First-principles data

## bare platinum(111), reaction C2H3O2* → C2H2O + HO* at a full inhibitor layer of acetic acid (bound by AcOH → C2H3O2* + ½ H2; 7.2 per nm²), A = 1.67 nm² per cell
transition-state theory on rev-vdW-DF2//r2SCAN+rVV10 results
remark: r2SCAN+rVV10 missed its lab check on layers' densities and losses; a higher saddle may lie on the way; faster ways of decomposing weren't searched; other bonds change too; the product can fall back, so it assumes a further step that takes 1 s; the products may lie far above their lowest places; the saddle may be that of another motion; with estimated vibrations
log10(r_net / s⁻¹) per site at 150 °C, competing reactions neglected: -25.0
log10(r_net / s⁻¹) per site at 250 °C, competing reactions neglected: -17.9
log10(r_net / s⁻¹) per site at 350 °C, competing reactions neglected: -14.8
log10(r_net / s⁻¹) per site at 450 °C, competing reactions neglected: -12.7

## bare copper(111), tetrakis(dimethylamido)hafnium adsorbed on a full inhibitor layer of butanoic acid (bound by nPrCOOH → C4H7O2* + ½ H2; 6.1 per nm²), 1.48 nm² surface unit cell, gas-phase pressure of 10 Pa
transition-state theory on r2SCAN+rVV10 results
remark: not checked against measurements; with estimated vibrations
log10 θ_eq of the intact molecule at 250 °C, neglecting reactions: -10.3

## OH-terminated amorphous SiO₂ (4.1 OH nm⁻²), reaction [C6H5O3P]H* + Ru(EtCp)2 → [C6H5O3P]Ru(EtCp)* + EtCpH (Ru(EtCp)2 = bis(ethylcyclopentadienyl)ruthenium) at a full inhibitor layer of phenylphosphonic acid (bound by PhPO3H2 + OH* → PC6H6O3* + H2O; 3.4 per nm²), A = 1.45 nm² per cell
optB88-vdW//r2SCAN+rVV10 results
remark: not checked against measurements; one patch of a glass that a learned potential made; the slab has a lower form
ΔE, separated reactants → adsorbed products: 0.07 eV
ΔE_rxn (separated reactants → separated products): 1.04 eV

## a-HfO₂ at 6.7 OH nm⁻² with surface-bound O-Ru(C₆H₆)(chd·H)* from the Ru(C₆H₆)(chd) + O-H* step that moves H onto chd, reaction Ru(C6H6)(chd·H)* + H2 → RuH(C6H6)(chd·H)* + H* (with that H on an atom that held the fragment), 1.19 nm² surface unit cell, gas-phase pressure of 10 Pa
transition-state theory on ωB97M-V//r2SCAN+rVV10 results
remark: not checked against measurements; a barrierless path may exist; a lower path may exist; one patch of a glass that a learned potential made; with estimated vibrations
base-10 logarithm of the unimolecular rate constant from the adsorbed state in s⁻¹ at 250 °C: -8.0

## (110) face of tungsten with a half monolayer of atomic oxygen adsorbed in threefold hollow positions (2×1 periodicity), reaction HfCl4 → HfCl3* + Cl* at a full inhibitor layer of aniline (bound by aniline → C6H6N* + ½ H2; 3.5 per nm²), A = 1.70 nm² per cell
r2SCAN+rVV10 results
Hf–Cl distance between the reacting atoms in the transition state: 3.04 angstrom
Hf–O distance between the reacting atoms in the transition state: 2.04 angstrom
Cl–W distance between the reacting atoms in the transition state: 2.53 angstrom

## clean TiN(100) surface, inhibitor layer of iodoethane (bound by EtI → C2H5* + I*), A = 1.78 nm² per cell
optB88-vdW//r2SCAN+rVV10 results
remark: r2SCAN+rVV10 missed its lab check on layers' densities and losses; its electronic state is in doubt
saturation coverage, until sites run out or further molecules gain over 0.6 eV less than the first: 2.2 molecules per nm²

## bare ruthenium(0001), reaction Ru(acac)2(CO)2 → Ru(acac)(CO)2* + acac* (Ru(acac)2(CO)2 = bis(acetylacetonato)dicarbonylruthenium) at a full inhibitor layer of butanethiol (bound by BuSH → C4H9S* + ½ H2; 5.7 per nm²), less one molecule per cell,, A = 1.57 nm² per cell
r2SCAN+rVV10 results
remark: not checked against measurements; from a constrained structure, not a true saddle
transition-state energy relative to the separated reactants: 3.39 eV
energy barrier with respect to the adsorbed state: 4.15 eV
shift of the transition-state energy by the inhibitor, inhibited less uninhibited surface, each at its best site: 6.88 eV

## amorphous Ta2O5 with 4.7 OH per nm², carrying the product of Mo(cht)(CO)3 → Mo(cht)(CO)2* + CO, reaction Mo(cht)(CO)2* + H2 → Mo(cht)(CO)2(H2) (which leaves the surface), 1.27 nm² cell, gas at 10 Pa
transition-state theory on HSE06-D3(BJ)//r2SCAN+rVV10 results
remark: not checked against measurements; one patch of a glass that a learned potential made; the slab has a lower form
log10(r_net / s⁻¹) per site at 150 °C, competing reactions neglected: -8.2
log10(r_net / s⁻¹) per site at 250 °C, competing reactions neglected: -4.8
log10(r_net / s⁻¹) per site at 350 °C, competing reactions neglected: -2.7
log10(r_net / s⁻¹) per site at 450 °C, competing reactions neglected: -1.5

## amorphous WO3 with 4.1 OH per nm² (a model of tungsten's native oxide), carrying the product of O-H* + Mo(cht)(CO)3 → O-Mo(CO)3(cht·H)*, H2 adsorbed, 1.46 nm² cell
HSE06-D3(BJ)//r2SCAN+rVV10 results
remark: not checked against measurements; one patch of a glass that a learned potential made; the precursor's own reaction is doubtful
molecular ΔE_ads (negative for binding): -0.12 eV

## amorphous Si₃N₄ surface with 4.3 NH₂ nm⁻² and 4.3 NH nm⁻², bis(N,N'-diisopropylacetamidinato)cobalt adsorbed, A = 2.33 nm² per cell
transition-state theory on rev-vdW-DF2//r2SCAN+rVV10 results
remark: not checked against measurements; one patch of a glass that a learned potential made; the slab has a lower form
Arrhenius desorption activation energy of the intact molecule at 250 °C: 1.01 eV
log10[k_des,mol (s⁻¹)] at 150 °C: 7.3
log10[k_des,mol (s⁻¹)] at 250 °C: 9.6
log10[k_des,mol (s⁻¹)] at 350 °C: 11.1
log10[k_des,mol (s⁻¹)] at 450 °C: 12.2

## amorphous RuO₂ film on Ru(0001) bearing 3.8 OH/nm² (model of the native oxide on Ru), reaction C2H3O2* → CH3* + CO2 at a full inhibitor layer of acetic acid (bound by AcOH + OH* → C2H3O2* + H2O; 3.8 per nm²), A = 1.57 nm² per cell
transition-state theory on rev-vdW-DF2//r2SCAN+rVV10 results
remark: r2SCAN+rVV10 missed its lab check on layers' densities and losses; a higher saddle may lie on the way; a structure isn't fully relaxed; its electronic state is in doubt; one patch of a glass that a learned potential made
forward activation energy from the Arrhenius equation at 250 °C: 1.91 eV
log10 of the first-order rate constant of the forward reaction in s⁻¹ at 250 °C: -4.7
lg(k_rev/s⁻¹), T = 250 °C: 5.0

## clean c-TaN(100), distorted, reaction Ru(C6H6)(chd) → C12H13Ru* + H* (by C-H scission, on the surface's metal atoms; Ru(C6H6)(chd) = (benzene)(1,3-cyclohexadiene)ruthenium), A = 1.54 nm² per cell
rev-vdW-DF2//r2SCAN+rVV10 results
remark: r2SCAN+rVV10 missed its lab check on barriers; a higher saddle may lie on the way; a lower path may exist; a structure isn't fully relaxed; its electronic state is in doubt; the ideal slab's distortion is peculiar to this cell
transition-state energy relative to the separated reactants: -1.11 eV

## Co(0001) precovered with one monolayer of H in threefold fcc hollows, reaction Mo(CO)6 → Mo(CO)5* + CO*, 0.84 nm² surface unit cell, gas-phase pressure of 10 Pa
transition-state theory on rev-vdW-DF2//r2SCAN+rVV10 results
remark: this method missed its lab check on sticking probabilities; another reaction may be faster
Arrhenius activation energy for reaction from the adsorbed state (250 °C): 1.31 eV
base-10 logarithm of the unimolecular rate constant from the adsorbed state in s⁻¹ at 250 °C: -0.6
lg(k_rev/s⁻¹), T = 250 °C: 5.5
log10 of the forward turnover frequency in s⁻¹ at 250 °C, neglecting the reverse reaction: -10.5

## hydroxylated h-La₂O₃(0001) with 10.0 OH nm⁻², reaction [C4H9S]* + MoO2Cl2 → Cl* + [C4H9S]MoO2Cl at a full inhibitor layer of butanethiol (bound by BuSH + OH* → C4H9S* + H2O; 5.8 per nm²), 1.20 nm² surface unit cell, gas-phase pressure of 10 Pa
transition-state theory on r2SCAN+rVV10 results
remark: not checked against measurements; from a constrained structure, not a true saddle; in the adsorbed product the ligand only bridges to the surface; other bonds change too; the constraint may raise the top; the slab has a lower form; the surface has many forms, and lower ones may exist; with estimated vibrations
log10(r_net / s⁻¹) per site at 250 °C, competing reactions neglected: -10.5
log10(r_net / s⁻¹) per site at 400 °C, competing reactions neglected: -8.5
log10(r_net / s⁻¹) per site at 550 °C, competing reactions neglected: -7.1

## OH-terminated amorphous Al₂O₃ (7.2 OH nm⁻²), reaction Ru(acac)3 → Ru(acac)2* + acac* (Ru(acac)3 = tris(acetylacetonato)ruthenium), A = 2.22 nm² per cell
optB88-vdW//r2SCAN+rVV10 results
remark: not checked against measurements; one patch of a glass that a learned potential made; the slab has a lower form
ΔE, separated reactants → adsorbed products: -0.50 eV

## bare rhodium(111), reaction Hf(NMe2)4 → Hf(NMe2)3* + NMe2* (Hf(NMe2)4 = tetrakis(dimethylamido)hafnium) at a full inhibitor layer of aniline (bound by aniline → C6H6N* + ½ H2; 3.0 per nm²), A = 0.99 nm² per cell
optB88-vdW//r2SCAN+rVV10 results
remark: not checked against measurements; an unconfirmed saddle; its electronic state is in doubt; r2SCAN+rVV10's magnetism here may be an artefact; the inhibitors move aside, over an unknown barrier
transition-state energy relative to the separated reactants: 0.30 eV
energy barrier with respect to the adsorbed state: 1.63 eV
shift of the transition-state energy by the inhibitor, inhibited less uninhibited surface, each at its best site: 2.84 eV